DFT results

monoclinic HfO2 [P21/c], Al on Hf's site next to interstitial Li, in its lowest form at each charge by DD-r²SCAN (remark: the supercell may bias an open shell's anisotropy; not checked against measurements) -> ∂E^f/∂ε_biax, (001) plane, tensile ε > 0, q = +1, EF = VBM 132 meV/%, first derivative of the defect formation energy with respect to tensile strain, [100] uniaxial stress, q = +1, Fermi level pinned at the top of the valence band 59 meV/%